compound	system	theory	remark	BDE(0 K) [eV]
Br atom loss from gaseous PtBr2 to form PtBr	-	B2GP-PLYP-D3(BJ)//ωB97X-D3(BJ)	not checked against measurements	3.06
gas-phase dissociation Ru(C6H6)(C4H6) → Ru(C6H6) + 1,3-C4H6	ligand: butadiene	B2GP-PLYP-D3(BJ)//ωB97X-D3(BJ)	not checked against measurements	3.91